Relaxed structures from a DFT study of interstitial Cu at the Ga core of the 30° Shockley partial in GaP (F-43m)

They can include metastable forms and reference structures, such as a clean host or a free molecule. Learned potentials proposed many of the starting structures, and made any amorphous part.

The defect in the perfect supercell (CuGa288P288, charge -1), relaxed in r2SCAN:
577
Lattice="20.0321 -18.8864 0 20.0321 18.8864 0 0 0 15.4207" pbc="T T T"
P 20.029 -16.525 0
P 15.569 -13.376 0.003
P 22.247 -13.378 0.001
Ga 17.793 -12.589 0.005
Ga 24.479 -12.604 0.002
P 11.129 -10.225 -0.001
P 17.795 -10.229 0.005
Ga 13.356 -9.44 -0.001
Ga 20.022 -9.446 0.004
P 13.359 -7.08 -0.002
P 20.039 -7.082 -0.001
Ga 8.907 -6.292 -0.001
P 8.907 -3.933 -0.002
P 22.262 -3.931 0
P 35.617 -3.93 0
Ga 4.455 -3.146 0
Ga 11.135 -3.148 0
Ga 24.484 -3.125 0.004
P 4.454 -0.788 0
P 11.135 -0.79 0.001
P 24.481 -0.766 0.005
P 31.16 -0.78 0
P 37.838 -0.785 0
Ga 0 0.001 -0.001
Ga 6.684 -0.003 0.002
Ga 13.359 0.002 -0.001
Ga 26.709 0.012 0.001
Ga 33.385 0.004 0
P 6.685 2.351 0.004
P 13.359 2.362 0
P 20.034 2.364 -0.002
P 26.708 2.372 0.001
P 33.382 2.365 0
Ga 8.911 3.145 0.007
Ga 15.583 3.15 -0.001
Ga 22.258 3.155 -0.001
Ga 28.934 3.156 0
Ga 35.607 3.15 0.001
P 8.911 5.498 0.011
P 15.588 5.511 0.001
P 22.259 5.516 -0.002
P 28.934 5.516 0
Ga 11.131 6.298 0.003
Ga 17.811 6.299 0
Ga 24.484 6.302 -0.001
Ga 31.159 6.301 -0.001
P 11.156 8.661 0.01
P 17.813 8.66 0
P 24.486 8.662 -0.002
Ga 13.372 9.447 0.006
Ga 20.036 9.448 -0.001
Ga 26.711 9.448 -0.001
P 13.362 11.81 -0.001
P 20.036 11.808 -0.001
P 26.713 11.808 -0.001
Ga 15.584 12.595 0
Ga 22.261 12.594 0
P 22.261 14.953 0
Ga 17.808 15.741 0
Ga 18.918 -15.736 1.927
P 18.913 -13.375 1.929
P 25.601 -13.377 1.929
Ga 14.46 -12.588 1.929
Ga 21.141 -12.588 1.928
P 14.463 -10.227 1.929
P 21.148 -10.227 1.926
P 27.825 -10.226 1.927
Ga 10.016 -9.439 1.926
Ga 16.689 -9.441 1.93
Ga 23.383 -9.447 1.918
P 10.02 -7.08 1.926
P 16.697 -7.08 1.927
P 23.377 -7.082 1.924
P 30.05 -7.078 1.924
Ga 12.247 -6.295 1.926
Ga 18.927 -6.295 1.925
Ga 25.603 -6.289 1.923
Ga 32.275 -6.294 1.925
P 5.569 -3.933 1.927
P 12.248 -3.936 1.926
P 18.923 -3.933 1.927
P 25.596 -3.924 1.927
P 32.275 -3.931 1.926
Ga 7.796 -3.148 1.928
Ga 14.473 -3.146 1.926
Ga 21.15 -3.147 1.926
Ga 27.823 -3.144 1.925
Ga 34.499 -3.145 1.926
P 1.116 -0.784 1.927
P 7.796 -0.791 1.929
P 14.473 -0.786 1.926
P 21.147 -0.784 1.927
P 27.821 -0.781 1.927
P 34.499 -0.783 1.927
Ga 3.342 0.005 1.926
Ga 10.023 -0.002 1.929
Ga 16.698 0.002 1.926
Ga 23.369 0.013 1.93
Ga 30.046 0.004 1.927
Ga 36.724 0.003 1.927
P 3.341 2.364 1.925
P 10.023 2.355 1.931
P 16.698 2.362 1.926
P 23.369 2.373 1.929
P 30.045 2.366 1.927
P 36.723 2.364 1.927
Ga 5.57 3.15 1.926
Ga 12.246 3.151 1.928
Ga 18.922 3.151 1.926
Ga 25.595 3.156 1.928
Ga 32.27 3.152 1.927
P 12.249 5.511 1.928
P 18.925 5.512 1.927
P 25.596 5.516 1.927
P 32.268 5.512 1.928
Ga 7.797 6.299 1.927
Ga 14.473 6.298 1.928
Ga 21.147 6.302 1.926
Ga 27.821 6.302 1.926
P 14.483 8.659 1.932
P 21.15 8.662 1.926
P 27.823 8.662 1.926
Ga 10.019 9.445 1.925
Ga 16.703 9.447 1.93
Ga 23.374 9.449 1.926
P 16.7 11.808 1.927
P 23.375 11.808 1.927
Ga 18.923 12.595 1.927
Ga 25.6 12.595 1.927
P 18.923 14.956 1.927
Ga 21.148 15.743 1.927
P 20.033 -16.522 3.854
Ga 22.261 -15.734 3.854
P 15.575 -13.375 3.854
P 22.258 -13.374 3.854
Ga 17.801 -12.588 3.854
Ga 24.49 -12.588 3.854
P 11.126 -10.226 3.854
P 17.808 -10.227 3.854
P 24.488 -10.228 3.854
Ga 13.351 -9.44 3.854
Ga 20.039 -9.443 3.854
Ga 26.719 -9.444 3.854
P 13.358 -7.081 3.854
P 20.037 -7.081 3.854
P 26.71 -7.078 3.854
Ga 8.908 -6.294 3.854
Ga 15.585 -6.293 3.854
Ga 22.267 -6.299 3.854
Ga 28.937 -6.295 3.854
P 8.909 -3.936 3.854
P 15.584 -3.932 3.854
P 22.262 -3.934 3.854
P 28.935 -3.931 3.854
P 35.614 -3.931 3.854
Ga 4.456 -3.143 3.854
Ga 11.136 -3.15 3.854
Ga 17.811 -3.147 3.854
Ga 24.486 -3.14 3.854
Ga 31.16 -3.146 3.854
P 4.455 -0.784 3.854
P 11.136 -0.792 3.854
P 17.809 -0.785 3.854
P 24.482 -0.777 3.854
P 31.16 -0.783 3.854
P 37.839 -0.783 3.854
Ga 0.002 0.004 3.854
Ga 6.683 0.002 3.854
Ga 13.36 0.002 3.854
Ga 20.035 0.003 3.854
Ga 26.708 0.005 3.854
Ga 33.385 0.003 3.854
P 6.682 2.361 3.854
P 13.361 2.362 3.854
P 20.034 2.365 3.854
P 26.707 2.367 3.854
P 33.384 2.364 3.854
Ga 15.585 3.15 3.854
Ga 8.908 3.151 3.854
Ga 22.256 3.159 3.854
Ga 28.932 3.153 3.854
Ga 35.61 3.151 3.854
P 8.906 5.511 3.854
P 15.589 5.51 3.854
P 22.259 5.518 3.854
P 28.931 5.514 3.854
Ga 11.132 6.299 3.854
Ga 17.812 6.298 3.854
Ga 24.484 6.303 3.854
Ga 31.156 6.3 3.854
P 11.134 8.66 3.854
P 17.819 8.659 3.854
P 24.486 8.663 3.854
Ga 13.359 9.446 3.854
Ga 20.04 9.449 3.854
Ga 26.711 9.448 3.854
P 13.358 11.808 3.854
P 20.038 11.809 3.854
P 26.713 11.808 3.854
Ga 15.582 12.594 3.854
Ga 22.262 12.596 3.854
P 22.262 14.956 3.854
Ga 17.807 15.742 3.854
Ga 18.918 -15.736 5.781
P 18.913 -13.375 5.779
P 25.601 -13.377 5.779
Ga 14.46 -12.588 5.779
Ga 21.141 -12.588 5.78
P 14.463 -10.227 5.779
P 21.148 -10.227 5.782
P 27.825 -10.226 5.782
Ga 10.016 -9.439 5.782
Ga 16.689 -9.441 5.778
Ga 23.383 -9.447 5.79
P 10.02 -7.08 5.782
P 16.697 -7.08 5.781
P 23.377 -7.082 5.784
P 30.05 -7.078 5.784
Ga 12.247 -6.295 5.782
Ga 18.927 -6.295 5.783
Ga 25.603 -6.289 5.785
Ga 32.275 -6.294 5.783
P 5.569 -3.933 5.781
P 12.248 -3.936 5.782
P 18.923 -3.933 5.781
P 25.596 -3.924 5.781
P 32.275 -3.931 5.782
Ga 7.796 -3.148 5.78
Ga 14.473 -3.146 5.782
Ga 21.15 -3.147 5.782
Ga 27.823 -3.144 5.783
Ga 34.499 -3.145 5.782
P 1.116 -0.784 5.781
P 7.796 -0.791 5.779
P 14.473 -0.786 5.782
P 21.147 -0.784 5.781
P 27.821 -0.78 5.781
P 34.499 -0.783 5.781
Ga 3.342 0.005 5.782
Ga 10.023 -0.002 5.779
Ga 16.698 0.002 5.782
Ga 23.369 0.013 5.778
Ga 30.046 0.004 5.781
Ga 36.724 0.003 5.781
P 3.341 2.364 5.783
P 10.023 2.355 5.777
P 16.698 2.362 5.782
P 23.369 2.373 5.78
P 30.045 2.366 5.781
P 36.723 2.364 5.781
Ga 5.57 3.15 5.782
Ga 12.245 3.151 5.781
Ga 18.922 3.151 5.782
Ga 25.595 3.156 5.781
Ga 32.27 3.152 5.781
P 12.249 5.511 5.78
P 18.924 5.512 5.782
P 25.596 5.516 5.781
P 32.268 5.512 5.78
Ga 7.797 6.299 5.782
Ga 14.473 6.298 5.78
Ga 21.147 6.302 5.782
Ga 27.821 6.302 5.782
P 14.483 8.659 5.776
P 21.15 8.662 5.782
P 27.823 8.662 5.782
Ga 10.019 9.445 5.784
Ga 16.703 9.447 5.779
Ga 23.374 9.449 5.782
P 16.7 11.808 5.781
P 23.375 11.808 5.781
Ga 18.923 12.595 5.781
Ga 25.6 12.595 5.781
P 18.923 14.956 5.781
Ga 21.148 15.743 5.781
P 20.029 -16.526 7.708
Ga 22.256 -15.738 7.711
P 15.569 -13.376 7.705
P 22.246 -13.378 7.707
Ga 17.793 -12.589 7.703
Ga 24.479 -12.605 7.706
P 11.129 -10.225 7.709
P 17.795 -10.229 7.703
P 24.495 -10.237 7.714
Ga 13.356 -9.44 7.709
Ga 20.022 -9.446 7.705
Ga 26.724 -9.427 7.715
P 13.359 -7.08 7.71
P 20.039 -7.082 7.709
P 26.71 -7.066 7.712
Ga 8.907 -6.292 7.71
Ga 15.587 -6.294 7.71
Ga 22.272 -6.297 7.718
Ga 28.939 -6.293 7.717
P 8.907 -3.933 7.71
P 15.585 -3.933 7.71
P 22.263 -3.931 7.708
P 28.936 -3.927 7.711
P 35.617 -3.93 7.708
Ga 4.455 -3.146 7.708
Ga 11.134 -3.148 7.708
Ga 17.813 -3.147 7.71
Ga 24.484 -3.125 7.704
Ga 31.16 -3.142 7.711
P 4.454 -0.788 7.709
P 11.135 -0.79 7.707
P 17.81 -0.785 7.71
P 24.481 -0.766 7.703
P 31.16 -0.78 7.709
P 37.838 -0.785 7.708
Ga 0 0.001 7.709
Ga 6.684 -0.003 7.706
Ga 13.359 0.002 7.709
Ga 20.036 0.002 7.71
Ga 26.709 0.012 7.707
Ga 33.385 0.004 7.709
P 6.685 2.351 7.704
P 13.359 2.362 7.708
P 20.034 2.364 7.71
P 26.708 2.372 7.707
P 33.382 2.365 7.708
Ga 8.91 3.146 7.702
Ga 15.583 3.15 7.709
Ga 22.258 3.155 7.709
Ga 28.934 3.156 7.708
Ga 35.607 3.15 7.707
P 8.91 5.499 7.699
P 15.588 5.511 7.707
P 22.259 5.516 7.71
P 28.934 5.516 7.709
Ga 11.13 6.298 7.706
Ga 17.811 6.299 7.708
Ga 24.484 6.302 7.71
Ga 31.159 6.301 7.709
P 11.156 8.661 7.699
P 17.813 8.66 7.709
P 24.486 8.662 7.71
Ga 13.372 9.447 7.702
Ga 20.036 9.448 7.709
Ga 26.711 9.448 7.71
P 13.362 11.81 7.71
P 20.036 11.808 7.709
P 26.713 11.808 7.709
Ga 15.584 12.595 7.708
Ga 22.261 12.594 7.709
P 22.261 14.953 7.708
Ga 17.808 15.742 7.708
Ga 18.91 -15.741 9.634
P 18.895 -13.38 9.629
P 25.565 -13.412 9.627
Ga 14.465 -12.586 9.636
Ga 21.115 -12.593 9.624
P 14.467 -10.226 9.637
P 21.128 -10.232 9.624
P 27.875 -10.17 9.61
Ga 10.018 -9.439 9.637
Ga 16.695 -9.441 9.637
Ga 23.36 -9.449 9.631
P 10.02 -7.079 9.637
P 16.699 -7.08 9.637
P 23.391 -7.081 9.637
P 30.063 -7.054 9.647
Ga 12.247 -6.293 9.637
Ga 18.93 -6.297 9.638
Ga 25.617 -6.261 9.647
Ga 32.28 -6.281 9.637
P 5.568 -3.933 9.636
P 12.247 -3.933 9.637
P 18.925 -3.934 9.637
P 25.591 -3.899 9.624
P 32.283 -3.918 9.637
Ga 7.794 -3.145 9.637
Ga 14.473 -3.145 9.637
Ga 21.154 -3.148 9.638
Ga 27.823 -3.13 9.637
Ga 34.505 -3.14 9.635
P 1.108 -0.794 9.636
P 7.793 -0.787 9.638
P 14.471 -0.785 9.637
P 21.148 -0.784 9.637
P 27.823 -0.768 9.634
P 34.501 -0.779 9.636
Ga 3.334 -0.009 9.637
Ga 10.021 -0.002 9.633
Ga 16.697 0.002 9.637
Ga 23.372 0.01 9.636
Ga 30.049 0.012 9.636
Ga 36.724 0.002 9.635
P 3.326 2.344 9.638
P 10.021 2.352 9.63
P 16.696 2.363 9.637
P 23.37 2.371 9.637
P 30.047 2.373 9.636
P 36.718 2.362 9.635
Ga 5.554 3.129 9.623
Ga 12.243 3.151 9.635
Ga 18.921 3.151 9.637
Ga 25.596 3.156 9.637
Ga 32.273 3.156 9.636
P 12.252 5.511 9.63
P 18.922 5.512 9.637
P 25.597 5.516 9.637
P 32.271 5.516 9.636
Ga 7.792 6.3 9.645
Ga 14.473 6.299 9.633
Ga 21.146 6.301 9.637
Ga 27.822 6.302 9.637
P 14.477 8.66 9.636
P 21.148 8.661 9.637
P 27.824 8.662 9.637
Ga 16.698 9.446 9.636
Ga 23.373 9.448 9.637
Ga 10.058 9.467 9.623
P 16.697 11.806 9.636
P 23.374 11.808 9.637
Ga 18.92 12.592 9.636
Ga 25.599 12.595 9.637
P 18.919 14.951 9.636
Ga 21.144 15.736 9.636
P 19.999 -16.556 11.564
Ga 22.219 -15.79 11.564
P 22.142 -13.45 11.565
P 15.575 -13.371 11.564
Ga 24.341 -12.681 11.564
Ga 17.8 -12.587 11.564
Ga 26.576 -11.195 11.564
P 24.351 -10.286 11.564
P 11.13 -10.225 11.564
P 17.806 -10.227 11.564
Ga 13.356 -9.44 11.564
Ga 20.038 -9.446 11.565
Cu 27.36 -9.013 11.564
P 13.359 -7.08 11.564
P 20.043 -7.083 11.564
P 26.736 -6.933 11.565
Ga 8.907 -6.292 11.564
Ga 15.587 -6.294 11.564
Ga 22.277 -6.302 11.564
Ga 28.942 -6.215 11.564
P 8.907 -3.933 11.564
P 15.586 -3.933 11.564
P 22.266 -3.935 11.564
P 28.968 -3.865 11.564
P 35.612 -3.935 11.564
Ga 4.454 -3.146 11.564
Ga 11.134 -3.145 11.565
Ga 17.813 -3.147 11.564
Ga 24.49 -3.135 11.564
Ga 31.184 -3.107 11.564
P 4.454 -0.788 11.564
P 11.132 -0.787 11.565
P 17.81 -0.785 11.565
P 24.483 -0.773 11.564
P 31.174 -0.754 11.564
P 37.826 -0.797 11.564
Ga 6.68 0.009 11.564
Ga 13.357 0.004 11.565
Ga 20.036 0.002 11.564
Ga 26.71 0.01 11.564
Ga 33.396 0.019 11.564
P 6.678 2.364 11.564
P 13.356 2.364 11.565
P 20.034 2.364 11.565
P 26.709 2.371 11.564
P 33.389 2.376 11.564
Ga 8.921 3.135 11.565
Ga 15.581 3.152 11.565
Ga 22.258 3.155 11.564
Ga 28.935 3.156 11.564
Ga 35.613 3.156 11.564
P 8.94 5.48 11.565
P 15.583 5.512 11.565
P 22.259 5.515 11.564
P 28.934 5.516 11.564
Ga 11.145 6.288 11.565
Ga 17.808 6.298 11.565
Ga 24.484 6.302 11.564
Ga 31.16 6.301 11.564
P 11.143 8.657 11.565
P 17.812 8.659 11.565
P 24.486 8.662 11.564
Ga 13.359 9.445 11.565
Ga 20.035 9.447 11.565
Ga 26.711 9.448 11.564
P 13.359 11.808 11.565
P 20.035 11.807 11.564
P 26.713 11.808 11.564
Ga 15.58 12.59 11.565
Ga 22.26 12.594 11.564
P 22.26 14.953 11.564
Ga 17.802 15.732 11.564
Ga 20.017 18.866 11.564
Ga 18.91 -15.741 13.495
P 18.895 -13.38 13.5
P 25.565 -13.411 13.501
Ga 14.465 -12.586 13.493
Ga 21.115 -12.593 13.505
P 14.467 -10.226 13.492
P 21.128 -10.232 13.505
P 27.875 -10.171 13.519
Ga 10.018 -9.439 13.492
Ga 16.695 -9.441 13.492
Ga 23.36 -9.449 13.498
P 10.02 -7.079 13.492
P 16.699 -7.08 13.492
P 23.391 -7.081 13.492
P 30.063 -7.054 13.481
Ga 12.247 -6.293 13.492
Ga 18.93 -6.297 13.491
Ga 25.617 -6.261 13.482
Ga 32.28 -6.281 13.492
P 5.568 -3.933 13.492
P 12.247 -3.933 13.492
P 18.925 -3.934 13.492
P 25.591 -3.899 13.505
P 32.283 -3.918 13.492
Ga 7.794 -3.145 13.492
Ga 14.473 -3.145 13.492
Ga 21.154 -3.148 13.491
Ga 27.823 -3.13 13.491
Ga 34.505 -3.14 13.493
P 1.108 -0.794 13.492
P 7.793 -0.787 13.491
P 14.471 -0.785 13.492
P 21.148 -0.784 13.492
P 27.823 -0.768 13.495
P 34.501 -0.779 13.493
Ga 3.334 -0.009 13.492
Ga 10.021 -0.003 13.496
Ga 16.697 0.002 13.492
Ga 23.372 0.01 13.492
Ga 30.049 0.012 13.493
Ga 36.724 0.002 13.494
P 3.326 2.345 13.491
P 10.021 2.352 13.5
P 16.696 2.363 13.492
P 23.37 2.37 13.492
P 30.047 2.373 13.493
P 36.718 2.362 13.494
Ga 5.554 3.13 13.505
Ga 12.243 3.151 13.494
Ga 18.921 3.151 13.492
Ga 25.596 3.156 13.492
Ga 32.273 3.156 13.493
P 12.252 5.511 13.499
P 18.922 5.512 13.492
P 25.597 5.516 13.492
P 32.271 5.515 13.493
Ga 7.794 6.299 13.486
Ga 14.473 6.299 13.496
Ga 21.146 6.301 13.492
Ga 27.822 6.302 13.492
P 14.477 8.66 13.493
P 21.148 8.661 13.492
P 27.824 8.662 13.492
Ga 16.698 9.446 13.492
Ga 23.373 9.448 13.492
Ga 10.058 9.467 13.506
P 16.697 11.806 13.492
P 23.374 11.808 13.492
Ga 18.921 12.592 13.493
Ga 25.599 12.595 13.492
P 18.919 14.951 13.492
Ga 21.144 15.736 13.493
Ga 22.256 -15.738 15.418
P 24.495 -10.237 15.414
Ga 26.725 -9.427 15.413
P 26.71 -7.066 15.417
Ga 15.587 -6.294 15.419
Ga 22.272 -6.297 15.411
Ga 28.939 -6.293 15.412
P 15.585 -3.933 15.419
P 28.936 -3.927 15.418
Ga 17.813 -3.147 15.418
Ga 31.161 -3.142 15.418
P 17.81 -0.785 15.419
Ga 20.036 0.002 15.419
